Computed values

| crystal | symmetry | case | method | remark | ¹⁷O CQ [MHz] | N↑ − N↓ in the atom's Voronoi cell [electrons] |
|---|---|---|---|---|---|---|
| alpha-quartz silicon(IV) oxide | #154 | Au interstitial, charge 0, spin 1/2, about C1 symmetry, nucleus: O with 2 Si at 1.61 to 1.71 Å, 2.51 Å from the atom with the most spin | r²SCAN on HSE06 geometries | this charge is never the stable one | -4.53 | 0.153 |
| m-hafnium(IV) oxide | - | H interstitial complexed with the H interstitial, charge -1, spin 1/2, about Ci symmetry, nucleus: O with 3 Hf at 2.04 to 2.10 Å and 2 H at 2.10 to 2.30 Å, 2.1 Å from the atom with the most spin, mean of 2 alike | r²SCAN on HSE06 geometries | this charge is never the stable one | 1.01 | 0.011 |